## monoclinic Hf3TaS2Te3Se3 (Pm)
DFT-LDA results
N(E) within ~0.4 eV of EF: 0.383 states/eV per atom

## tetragonal In3GaP4(100) slab (I-42m), 14.4 Å thick layer
DFT-LDA results
remark: doubtful: it includes the strain energy of another functional's geometry
surface energy: 1.12 J/m^2

## orthorhombic Ti3WMo2B4 (Amm2), neutral N_i, relative to the pure elements, supercell of 30 atoms
DFT (r2SCAN) results
E_form: -0.24 eV

## monoclinic Hf2Ta2TeS3Se4 (Cm)
PET-MAD-S 1.6 (machine-learned potential) results
remark: doubtful: it includes the strain energy of another functional's geometry
energy relative to the composition-weighted average of HfTaS2Se2 and HfTaTe2Se2 in their P2/m forms: 2.042 meV/atom

## tetragonal YRh2GaSi(100) slab (P4/nmm), 6.1 Å thick layer
AM05 results
N(E) within ~0.2 eV of EF: 0.467 states/eV per atom

## cubic ZrTiMoPd (F-43m), neutral V_Ti, relative to the pure elements, supercell of 32 atoms
DFT (r2SCAN) results
E_form: 3.71 eV

## tetragonal PbSn4S5(100) slab (I4), 18.3 Å thick layer
DFT-LDA results
VBM depth below vacuum: 4.77 eV

## tetragonal SnGeSi (I-4m2), P_Ge, sublattice concentration 1/10
DFT (r2SCAN) results
lattice constant a: 4.173 Å
c-axis length: 17.61 Å
average bond length at the dopant site (4 nearest neighbors): 2.509 Å
relative change in volume per atom: -0.102 %

## rhombohedral Ga7P6As (R3), Cd_Ga (site 3 of 3), sublattice concentration 1/14
hybrid DFT (HSE06) results
remark: doubtful: it includes the strain energy of another functional's geometry
substitution energy E_sub: 2.01 eV

## WV3Se8, neutral Vac_Se (site 4 of 4) in a sheet, 36-atom supercell
DFT (r2SCAN) results
remark: doubtful
work function Φ: 5.32 eV

## tetragonal Mo3P (I-42m), Se_P, 12.5% Se-doped
hybrid DFT (HSE06) results
N(E) within ~0.4 eV of EF: 0.547 states/eV per atom

## Ni3AuBi8 (R-3)
SG4 results
calculated E_gap: 0.00 eV

## tetragonal AuCuIn4(101) slab (P4/mmm), 7.4 Å thick layer
WC results
calculated E_gap: 0.00 eV

## V2MoIr (Fm-3m), Zr substituting for V, 1 in 16
hybrid DFT (HSE06) results
substitution energy E_sub: 0.22 eV

## HfTi2V2N5 (I4/mmm), (110) surface, 8.5 Å film
DFT-LDA results
N(E) within ~0.2 eV of EF: 0.576 states/eV per atom

## rhombohedral KTlO2(11-20) slab (R-3m), 6.9 Å thick layer
hybrid DFT (HSE06) results
surface energy: 0.50 J/m^2